{"compound": "bare TiN(100) surface", "system": "reaction MoCl5 → MoCl4* + Cl* at a full inhibitor layer of CF3C2H4SH (bound by CF3C2H4SH → C3H4SF3* + ½ H2; 5.6 per nm²), less one molecule per cell,, in-plane cell area 1.78 nm²", "method": "r2SCAN+rVV10", "transition-state Bader charge of the reacting Ti atom [e]": 1.95, "transition-state Bader charge of the reacting Mo atom [e]": 1.87, "transition-state Bader charge of the reacting Cl atom [e]": -0.69}